bilayer of H-MoSTe (S-Mo-Te from the bottom) in AbA CaC stacking, stacking listed bottom to top, anions in uppercase
functional: rev-vdW-DF2
remark: not checked against measurements; rough, as the gap is nearly or fully closed; sensitive to the choice of valence shells
energy difference ΔE with respect to the AbA BcB stacking order: 18.89 meV per unit cell
vdW gap d_vdW (atomic plane to atomic plane): 3.267 angstrom